DFT results

Formula & Space group & Case & Theory & Calculated electronic band gap [eV] \\
\hline
Pb2Sb2O4BrCl & Amm2, orthorhombic & +1.6% uniaxial strain parallel to [001] & LAK & 2.56 \\
BaCdCO3F2 & P6_3/m, hexagonal & - & r2SCAN+D4 & 4.34 \\